DFT results

single iron atom on the (110) face of rhodium
functional: transition-state theory on RPBE with PBEsol's prefactor
remark: the same calculation in r2SCAN+rVV10 missed its lab check on barriers
jump rate per path along the easiest diffusion direction at 25 °C: 310000 s⁻¹
jump rate per path along the easiest diffusion direction at 100 °C: 7.6e+06 s⁻¹
jump rate per path along the easiest diffusion direction at 250 °C: 2.9e+08 s⁻¹
jump rate per path along the easiest diffusion direction at 400 °C: 2.2e+09 s⁻¹

single Au atom adsorbed on Cu(110) at a biaxial strain of −1.5%
functional: transition-state theory on r²SCAN+rVV10
remark: not checked against measurements
jump rate per path along the easiest diffusion direction at 25 °C: 120000 s⁻¹
jump rate per path along the easiest diffusion direction at 100 °C: 3.3e+06 s⁻¹
jump rate per path along the easiest diffusion direction at 250 °C: 1.4e+08 s⁻¹
jump rate per path along the easiest diffusion direction at 400 °C: 1.1e+09 s⁻¹

a single Mo adatom on Al(111) with Pd in a quarter of its top layer
functional: transition-state theory on RPBE with r²SCAN+rVV10's prefactor
remark: not checked against measurements; the adatom is partly embedded, or the surface buckles under it; functionals disagree on its spin; the added element's arrangement is assumed
jump rate per path along the easiest diffusion direction at 25 °C: 0.0034 s⁻¹
jump rate per path along the easiest diffusion direction at 100 °C: 3.8 s⁻¹
jump rate per path along the easiest diffusion direction at 250 °C: 12000 s⁻¹
jump rate per path along the easiest diffusion direction at 400 °C: 990000 s⁻¹

single chromium atom on the (100) face of platinum
functional: transition-state theory on RPBE with r²SCAN+rVV10's prefactor
remark: the same calculation in r2SCAN+rVV10 missed its lab check on barriers
jump rate per path along the easiest diffusion direction at 25 °C: 0.0066 s⁻¹
jump rate per path along the easiest diffusion direction at 100 °C: 6.2 s⁻¹
jump rate per path along the easiest diffusion direction at 250 °C: 15000 s⁻¹
jump rate per path along the easiest diffusion direction at 400 °C: 1.1e+06 s⁻¹

a single Ga adatom on W(110)
functional: transition-state theory on r²SCAN+rVV10
remark: this method missed its lab check on barriers
jump rate per path along the easiest diffusion direction at 25 °C: 3100 s⁻¹
jump rate per path along the easiest diffusion direction at 100 °C: 200000 s⁻¹
jump rate per path along the easiest diffusion direction at 250 °C: 2.3e+07 s⁻¹
jump rate per path along the easiest diffusion direction at 400 °C: 3.2e+08 s⁻¹

isolated Re atom on Cl–Si(111) with one Cl bonded to every outermost Si atom
functional: transition-state theory on HSE06//r²SCAN+rVV10 with r²SCAN+rVV10's prefactor
remark: the same calculation in r2SCAN+rVV10 missed its lab check on barriers; it has partly or wholly broken a bond of the surface; the program warned about an electronic state; assumes that the spin changes freely along the path
jump rate per path along the easiest diffusion direction at 25 °C: 2.2 s⁻¹
jump rate per path along the easiest diffusion direction at 100 °C: 640 s⁻¹
jump rate per path along the easiest diffusion direction at 250 °C: 420000 s⁻¹
jump rate per path along the easiest diffusion direction at 400 °C: 1.5e+07 s⁻¹

single platinum atom on the (0001) face of magnesium
functional: transition-state theory on PBEsol
remark: the same calculation in r2SCAN+rVV10 missed its lab check on barriers; the adatom is metastable, as it's lower once it enters or rearranges the surface; the prefactor is assumed, and may be tenfold off
jump rate per path along the easiest diffusion direction at 25 °C: 1.1e+09 s⁻¹
jump rate per path along the easiest diffusion direction at 100 °C: 8.1e+09 s⁻¹
jump rate per path along the easiest diffusion direction at 250 °C: 8.1e+10 s⁻¹
jump rate per path along the easiest diffusion direction at 400 °C: 3.1e+11 s⁻¹

single Co atom adsorbed on Ti(0001) at a biaxial strain of −1.5%
functional: transition-state theory on r²SCAN+rVV10 with PBEsol's prefactor
remark: not checked against measurements; functionals disagree on its spin; only a scale, as the barrier is under 3 kT
jump rate per path along the easiest diffusion direction at 100 °C: 2.3e+11 s⁻¹
jump rate per path along the easiest diffusion direction at 250 °C: 4.7e+11 s⁻¹
jump rate per path along the easiest diffusion direction at 400 °C: 7e+11 s⁻¹

single silicon atom on the (100) face of iridium
functional: transition-state theory on r²SCAN+rVV10
remark: this method missed its lab check on barriers
jump rate per path along the easiest diffusion direction at 25 °C: 3.7e-10 s⁻¹
jump rate per path along the easiest diffusion direction at 100 °C: 1.1e-05 s⁻¹
jump rate per path along the easiest diffusion direction at 250 °C: 1.5 s⁻¹
jump rate per path along the easiest diffusion direction at 400 °C: 1100 s⁻¹